Calculations on SiGeBi2Te6 [No. 157] with BEEF-vdW yield a calculated VBM–CBM gap of 0.80 eV. With DFT-PBEsol, we obtain for Zn substituting for Ni in Rh3Ni [Pm-3m] (1 in 8) (remark: doubtful) a net spin magnetisation per cell of 13.2 Bohr magnetons.